Crystal, Symmetry, System, Theory, Remark, Result, experimental value
LiNbO3, "C2/m, #12", -, PBE, -, lattice parameter a 5.090 Å; unit-cell parameter b 9.760 Å; lattice parameter c 5.154 Å; density ρ 3.889 g cm⁻³; average nearest-neighbor distance 1.973 Å; angle β between the conventional lattice vectors a and c 99.58 degrees, "LiNbO3 (trigonal, R3c): density 4.65 g/cm³"
MgAl3, Cmmm, +3% biaxial strain in the (001) plane, PBE, -, density of states within about 0.2 eV of the Fermi energy 0.412 states/eV per atom; half-trace of the in-plane stress tensor (compression negative) 2.178 GPa, -
Cd2HgF6, Immm, -1% biaxial strain in the (100) plane, LDA, -, lattice parameter a 3.840 Å; unit-cell parameter b 5.314 Å; lattice parameter c 11.25 Å; density ρ 7.808 g cm⁻³; average nearest-neighbor distance 2.287 Å; smallest first-neighbour distance of cadmium 2.278 Å, -
ZrSnSe4, -, "sheet, -0.75% biaxial strain in its plane", r²SCAN, -, average nearest-neighbor distance 2.688 Å; out-of-plane distance between the outermost atoms 3.173 Å; smallest first-neighbour distance of zirconium 2.687 Å; distance from zirconium to the furthest atom in its first coordination sphere 2.744 Å, -
Sn2GeSiO8, "P2/m, #10", -, PBEsol, -, K0 225 GPa, -
Ta7NbC2N2, "Pm, #6", -1.2% biaxial strain in the (010) plane, PBEsol, -, mean atomic volume 13.2 Å³ per atom, -
Ge2ZrHfO6, P4/mmm, -, PBEsol, doubtful: it includes the strain energy of another functional's geometry, heat of formation -2.18 eV atom⁻¹, -
PdAg7, Pmm2, -, MACE-MPA-0 (machine-learned potential), -, heat of formation -0.02 eV atom⁻¹, -
Mg3S2Se, "I-4m2, #119", -, HSE06@PBE, -, calculated lowest direct bandgap 3.960 eV, -
Hf3C2, P63/mmc, -, SCAN, doubtful: it includes the strain energy of another functional's geometry, heat of formation -0.86 eV atom⁻¹, -
Ag3Zn, "Pm-3m, #221", -, BLYP, -, mean atomic volume 18.3 Å³ per atom, -
TiGeSi2O8, "Imm2, #44", -, rigid-ion Morse (force field), without LO-TO splitting, maximum zone-center phonon frequency (no LO-TO splitting) 1004 1/cm, -